Computed values

When tetragonal MgLa6Al (space group P4/mmm) (+3% uniaxial strain along [001]) is calculated with PW91, the N(E) within ~0.2 eV of EF is 1.324 states/eV per atom.